DFT results

AsC$_{2}$Mo$_{6}$P (space group Amm2); PBEsol (remark: doubtful: the cell and its end members may not have kept one structure); formation energy referenced to the Cmcm phases of Mo$_{3}$CAs and Mo$_{3}$CP 8.342 meV atom⁻¹